Calculated properties

Q: What does harmonic transition-state theory on optB88-vdW//rev-vdW-DF2 give for the reaction Mo(CH2CHCH2)Cp(CO)* → MoCp(CO)* + CH2CHCH2* on Mo(110) (remark: the same calculation in rev-vdW-DF2 missed its lab check on barriers)?
A: The log10 of the forward rate constant in s⁻¹ at 200 °C is 10.5, the log10 of the forward rate constant in s⁻¹ at 300 °C is 10.9 and the log10 of the forward rate constant in s⁻¹ at 400 °C is 11.3.

Q: What does harmonic transition-state theory on rev-vdW-DF2 give for the dissociation of adsorbed BH2Cl into adsorbed BH2 and Cl on Ru(0001) (remark: this method missed its lab check on barriers)?
A: The log10 of the forward rate constant in s⁻¹ at 200 °C is 9.9, the log10 of the forward rate constant in s⁻¹ at 300 °C is 10.4, the log10 of the forward rate constant in s⁻¹ at 400 °C is 10.8, the log10 of the site-normalized backward rate constant in s⁻¹ at unit coverages, 300 °C is 6.1 and the log10 of the probability of reaction per surface impingement from the gas at 300 °C is 0.0.